First-principles data

We ran HSE06 on Be₂GeSiN₄ (Pmn2₁) and found that its scattering efficiency of the strongest Raman line above 50 cm⁻¹ in HSE06 is 60.7 10⁻⁹ per cm and steradian, its scattering efficiency of all the Raman lines above 50 cm⁻¹, longitudinal ones aside, in HSE06 is 327.1 10⁻⁹ per cm and steradian, its share of the strongest Raman line in the spectrum's area, in HSE06 is 19 % and its highest vibration at Γ, without the longitudinal shift, in HSE06 is 964 cm⁻¹.
We ran HSE06 on Mg₂TiON₂ (P3̄m1) and found that its scattering efficiency of the strongest Raman line above 50 cm⁻¹ in HSE06 is 705.3 10⁻⁹ per cm and steradian, its scattering efficiency of all the Raman lines above 50 cm⁻¹, longitudinal ones aside, in HSE06 is 1570.9 10⁻⁹ per cm and steradian, its share of the strongest Raman line in the spectrum's area, in HSE06 is 45 % and its highest vibration at Γ, without the longitudinal shift, in HSE06 is 741 cm⁻¹.